Computed values

formula & case & theory & remark & E_seg vs. substitutional solute in bulk Mo (E_seg < 0: segregation favored) [eV] \\
\hline
As at the bcc Mo Σ11 (332)[1-10] symmetric tilt boundary & most stable interstitial site, one solute atom per 0.93 nm² & r2SCAN & this method missed its lab check & -0.38 \\